Calculated properties

- C2H4 adsorbed on bare Ta(110), coverage 0.81 per nm², intact: r2SCAN+rVV10 (remark: at best metastable, as a reacted form is lower in r2SCAN+rVV10) net Bader charge on the adsorbate -1.13 e, work function change on adsorption -0.43 eV
- AlMe2(OiPr) adsorbed on α-quartz SiO2(0001) with 9.7 geminal silanols per nm², molecular adsorbate, areal density 0.70 nm⁻²: r2SCAN+rVV10 net Bader charge on the adsorbate 0.09 e, vacuum level shift on adsorption 0.00 eV
- CCHC(CC)CHCHCC_ads on ruthenium (0001): rev-vdW-DF2 net Bader charge on the adsorbate -1.93 e, work function change on adsorption (one adsorbate per 1.02 nm²) -0.61 eV, highest harmonic wavenumber of the adsorbate 3059 cm-1
- HNEt2 adsorbed on Si(100)-(2×1), with one Cl on each dimer atom, molecular adsorbate, areal density 0.85 nm⁻²: r2SCAN+rVV10 net Bader charge on the adsorbate 0.02 e, vacuum level shift on adsorption -0.33 eV
- Al(CH3CH(CH3)O)(C2H5) adsorbed on Al-terminated γ-TiAl(110): rev-vdW-DF2 net Bader charge on the adsorbate -0.51 e, work function change on adsorption (one adsorbate per 1.37 nm²) -0.44 eV, highest harmonic wavenumber of the adsorbate 3015 cm-1
- H2S on clean β-Mo2N(001), molecular adsorbate, areal density 0.69 nm⁻²: r2SCAN+rVV10 (remark: the surface is metastable, as it has a lower form; at best metastable, as a reacted form is lower in r2SCAN+rVV10; a bond of the surface opens) net Bader charge on the adsorbate -0.03 e, work function change on adsorption -0.33 eV
- H2 adsorbed on bare TiN(100), coverage 0.86 per nm², intact: r2SCAN+rVV10 net Bader charge on the adsorbate -0.02 e, work function change on adsorption -0.11 eV
- MoF5 adsorbed on Si-terminated tetragonal MoSi2(112) precovered with 7.3 H per nm², 1.24 nm² cell: rev-vdW-DF2 (remark: the surface itself rearranges; the layer rearranges into a higher form than its reference, and a lower one may exist) net Bader charge on the adsorbate -1.83 e, work function change on adsorption 0.53 eV, highest harmonic wavenumber of the adsorbate 631 cm-1
- SiOH_ads on tungsten (110): rev-vdW-DF2 net Bader charge on the adsorbate -0.23 e, work function change on adsorption (one adsorbate per 1.14 nm²) -0.13 eV, highest harmonic wavenumber of the adsorbate 3700 cm-1
- CCHCHCHCHC adsorbed on C54-TiSi2(111) with Si termination: rev-vdW-DF2 net Bader charge on the adsorbate -3.52 e, work function change on adsorption (one adsorbate per 1.36 nm²) -0.31 eV, highest harmonic wavenumber of the adsorbate 3075 cm-1
- atomic F adsorbed on hydroxylated α-Al2O3(1-102), with 4.1 terminal OH and 4.1 bridging OH per nm², surface concentration 0.82E14 cm-2: r2SCAN+rVV10 (remark: a bond of the surface opens) net Bader charge on the adsorbate -0.89 e, vacuum level shift on adsorption 0.41 eV, magnitude of the adsorbate's Hirshfeld spin moment 0.00 μB
- PH adsorbed on Si-terminated PtSi(011) (axes b < a < c): rev-vdW-DF2 net Bader charge on the adsorbate -0.44 e, work function change on adsorption (one adsorbate per 1.58 nm²) 0.03 eV, highest harmonic wavenumber of the adsorbate 2244 cm-1
- MoHCl3 adsorbed on Mo(110): rev-vdW-DF2 (remark: some starts fell apart, so it may be short-lived) net Bader charge on the adsorbate -1.37 e, work function change on adsorption (one adsorbate per 1.12 nm²) -0.14 eV, highest harmonic wavenumber of the adsorbate 1405 cm-1
- H adatom on Rh(211) precovered with 9.4 NH per nm², 1.07 nm² surface supercell: rev-vdW-DF2 net Bader charge on the adsorbate -0.16 e, work function change on adsorption 0.08 eV, highest harmonic wavenumber of the adsorbate 1335 cm-1
- SiH3(NiPr2) on amorphous InGaZnO4 with 6.9 OH/nm², molecular adsorbate, areal density 0.86 nm⁻²: r2SCAN+rVV10 (remark: one small patch, and a learned potential made the glass; the surface is metastable, as it has a lower form) net Bader charge on the adsorbate 0.06 e, vacuum level shift on adsorption -0.38 eV
- NO on hydroxylated wz-ZnO(10-10) (3.0 terminal OH, 3.0 bridging OH, 3.0 H2O per nm²), molecular adsorbate, areal density 0.75 nm⁻²: r2SCAN+rVV10 net Bader charge on the adsorbate -0.03 e, vacuum level shift on adsorption 0.00 eV, magnitude of the adsorbate's Hirshfeld spin moment 0.96 μB
- N2O adsorbed on hydroxylated m-ZrO2(-111), 4.5 bridging OH nm⁻², molecular adsorbate, areal density 0.75 nm⁻²: r2SCAN+rVV10 net Bader charge on the adsorbate -0.01 e, vacuum level shift on adsorption -0.12 eV
- CoF adsorbed on the Co/Si-terminated CoSi(100) surface: rev-vdW-DF2 net Bader charge on the adsorbate -0.64 e, work function change on adsorption (one adsorbate per 1.17 nm²) 0.18 eV, highest harmonic wavenumber of the adsorbate 453 cm-1
- Ge(NMe2)4 adsorbed on bare Cu(111), coverage 1.14 per nm², intact: r2SCAN+rVV10 net Bader charge on the adsorbate -0.01 e, work function change on adsorption -1.96 eV
- atomic Al adsorbed on Al/Rh-terminated RhAl(110): rev-vdW-DF2 net Bader charge on the adsorbate 1.00 e, work function change on adsorption (one adsorbate per 1.01 nm²) -0.41 eV, highest harmonic wavenumber of the adsorbate 295 cm-1
- PCl3 adsorbed at the bare (101) facet of anatase-phase TiO2, molecular adsorbate, areal density 0.86 nm⁻²: r2SCAN+rVV10 (remark: at best metastable, as a reacted form is lower in r2SCAN+rVV10) net Bader charge on the adsorbate 0.05 e, vacuum level shift on adsorption -0.37 eV
- CoCp2 adsorbed on bare Ge(100), with buckled dimers (p(2×2)), coverage 0.78 per nm², intact: r2SCAN+rVV10 (remark: partly dissociated, with a bond stretched by over 18%; a dense layer's value rather than a lone molecule's) net Bader charge on the adsorbate -0.13 e, vacuum level shift on adsorption -0.60 eV, magnitude of the adsorbate's Hirshfeld spin moment 1.02 μB
- Ni(cyclo[C(CHCH3)CHCHCHCH])(EtCp) adsorbed on Ni/Si-terminated NiSi(111): rev-vdW-DF2 (remark: some starts fell apart, so it may be short-lived) net Bader charge on the adsorbate -2.66 e, work function change on adsorption (one adsorbate per 1.54 nm²) -0.95 eV, highest harmonic wavenumber of the adsorbate 3137 cm-1
- atomic F adsorbed on Al-terminated RuAl(100) precovered with 9.3 Al per nm², 1.07 nm² surface supercell: rev-vdW-DF2 net Bader charge on the adsorbate -0.91 e, work function change on adsorption 0.43 eV, highest harmonic wavenumber of the adsorbate 562 cm-1
- NH3 on the bare 4H-SiC(11-20) surface, molecular adsorbate, areal density 0.93 nm⁻²: r2SCAN+rVV10 net Bader charge on the adsorbate -0.05 e, vacuum level shift on adsorption -0.83 eV
- SiH3SiH2 adsorbed on the Si-terminated TaSi2(10-12) surface pre-covered by 6.5 I nm⁻², 1.53 nm² surface supercell: rev-vdW-DF2 (remark: the surface itself rearranges; an adsorbed state may be short-lived; the search may have missed a lower arrangement of the layer) net Bader charge on the adsorbate 0.00 e, work function change on adsorption -0.11 eV, highest harmonic wavenumber of the adsorbate 2150 cm-1
- CH3N(C)CHC_ads on cobalt (0001): rev-vdW-DF2 net Bader charge on the adsorbate -0.82 e, work function change on adsorption (one adsorbate per 0.85 nm²) -1.13 eV, highest harmonic wavenumber of the adsorbate 3081 cm-1
- Si0.5Ge0.5(100) with OH on each dimer's Si and H on its Ge, on alternate sides of the row, with adsorbed BCl3, molecular adsorbate, areal density 0.82 nm⁻²: r2SCAN+rVV10 (remark: one random arrangement of the alloy) net Bader charge on the adsorbate -0.04 e, vacuum level shift on adsorption 0.65 eV
- CHCHCCHO_ads on iridium (111): rev-vdW-DF2 net Bader charge on the adsorbate -0.71 e, work function change on adsorption (one adsorbate per 1.03 nm²) -0.63 eV, highest harmonic wavenumber of the adsorbate 3011 cm-1
- TiCl4 adsorption complex on clean Nb(110), molecular adsorbate, areal density 0.81 nm⁻²: r2SCAN+rVV10 net Bader charge on the adsorbate -1.99 e, work function change on adsorption -0.77 eV
- acetylacetone (enol) adsorbed on AlN(0001), with NH2 on three in four of the top Al atoms and NH3 on the rest, molecular adsorbate, areal density 1.00 nm⁻²: r2SCAN+rVV10 (remark: the slab has an unscreened polarization field) net Bader charge on the adsorbate -0.02 e, vacuum level shift on adsorption -0.18 eV
- AlMe2Cl adsorbed on hydroxylated β-Ga2O3(010), with 5.8 terminal OH and 5.8 bridging OH per nm², molecular adsorbate, areal density 0.73 nm⁻²: r2SCAN+rVV10 net Bader charge on the adsorbate 0.09 e, vacuum level shift on adsorption 0.63 eV